DFT (r2SCAN) run on RhCu4 (space group C2/m, monoclinic) finished: volume per atom = 12.1 Å³/atom
DFT (PBEsol) run on boron monoarsenide (space group P63/mmc, hexagonal) finished: formation energy = 0.92 eV per atom